Task: estimate the HSE06 result for V_O near the interface of m-HfO2 (001) over amorphous SiO2 (interface 2, 5.9 Å deep in monoclinic HfO2, 3 bonds to Hf) (remark: one site in one model; shallow levels aren't counted).
Answer: stable charge state with the Fermi level at the VBM of monoclinic HfO2 2 e and stable q for E_F = CBM of monoclinic HfO2 -2 e